{"compound": "Zn₃Ga₅", "space_group": "R3̄m, #166", "method": "MACE-MPA-0 (machine-learned potential)", "E_form [eV/atom]": 0.03}
{"compound": "Ba₄SrTa₄O₁₅", "space_group": "P3̄m1, #164", "method": "SevenNet-l3i5 (machine-learned potential)", "E_form [eV/atom]": -3.02}